First-principles data

Al3 In2 P4 Sb1 (#160), (11-20) surface, film thickness 6.1 Å by HSE06 hybrid DFT => mean distance to the nearest neighbour 2.425 Å, distance between the film's outermost nuclei 4.931 Å, shortest distance between two atoms 2.313 Å
Pd5 Sn1 (#155), (10-10) surface, film thickness 6.9 Å by r2SCAN meta-GGA => mean distance to the nearest neighbour 2.699 Å, distance between the film's outermost nuclei 5.553 Å, shortest distance between two atoms 2.638 Å
Ni1 Ru5 (#155), (10-10) surface, film thickness 5.3 Å by r2SCAN meta-GGA => mean distance to the nearest neighbour 2.485 Å, distance between the film's outermost nuclei 3.822 Å, shortest distance between two atoms 2.412 Å
BaCoF6 (R-3m), (11-20) surface, 10.9 Å film by r2SCAN meta-GGA => mean distance to the nearest neighbour 1.958 Å, distance between the film's outermost nuclei 9.955 Å, shortest distance between two atoms 1.815 Å
Ca1 I6 K1 Sb1 (#149), (11-20) surface, film thickness 11.8 Å by HSE06 hybrid DFT => mean distance to the nearest neighbour 3.024 Å, distance between the film's outermost nuclei 11.20 Å, shortest distance between two atoms 2.822 Å
Al1 Hf2 Ni2 Sb1 (#122), (100) surface, film thickness 10.5 Å by r2SCAN meta-GGA => mean distance to the nearest neighbour 2.500 Å, distance between the film's outermost nuclei 8.881 Å, shortest distance between two atoms 2.446 Å
Ir1 Mg1 Ru1 Ta1 (#216), (110) surface, film thickness 19.8 Å by r2SCAN meta-GGA => mean distance to the nearest neighbour 2.655 Å, distance between the film's outermost nuclei 18.51 Å, shortest distance between two atoms 2.551 Å
RuCoNi (Pmm2), (010) surface, 8.9 Å film by DFT (PBEsol) => mean distance to the nearest neighbour 2.431 Å, distance between the film's outermost nuclei 7.104 Å, shortest distance between two atoms 2.367 Å
VRuCoGa (F-43m), (110) surface, 4.1 Å film by r2SCAN meta-GGA (remark: doubtful) => mean distance to the nearest neighbour 2.364 Å, distance between the film's outermost nuclei 2.515 Å, shortest distance between two atoms 2.282 Å
Cd3 S2 Te3 Zn2 (#44), (100) surface, film thickness 6.4 Å by HSE06 hybrid DFT => mean distance to the nearest neighbour 2.554 Å, distance between the film's outermost nuclei 4.987 Å, shortest distance between two atoms 2.319 Å
Ag1 Al2 Au2 Mg1 (#164), (10-10) surface, film thickness 3.9 Å by r2SCAN meta-GGA => mean distance to the nearest neighbour 2.592 Å, distance between the film's outermost nuclei 2.730 Å, shortest distance between two atoms 2.524 Å
C2 Ta1 Zr1 (#129), (100) surface, film thickness 9.6 Å by r2SCAN meta-GGA => mean distance to the nearest neighbour 2.183 Å, distance between the film's outermost nuclei 8.162 Å, shortest distance between two atoms 2.069 Å
Ti2InN (R3m), (11-20) surface, 9.1 Å film by r2SCAN meta-GGA => mean distance to the nearest neighbour 2.239 Å, distance between the film's outermost nuclei 7.864 Å, shortest distance between two atoms 1.920 Å
Ag2 Ga9 Mg3 (#12), (010) surface, film thickness 9.6 Å by r2SCAN meta-GGA => mean distance to the nearest neighbour 2.709 Å, distance between the film's outermost nuclei 8.710 Å, shortest distance between two atoms 2.585 Å
dibarium silicide (#62), (001) surface, film thickness 5.0 Å by r2SCAN meta-GGA => mean distance to the nearest neighbour 3.242 Å, distance between the film's outermost nuclei 2.961 Å, shortest distance between two atoms 3.242 Å
Bi1 F1 O2 Pb1 (#11), (100) surface, film thickness 12.3 Å by HSE06 hybrid DFT => mean distance to the nearest neighbour 2.245 Å, distance between the film's outermost nuclei 10.61 Å, shortest distance between two atoms 2.186 Å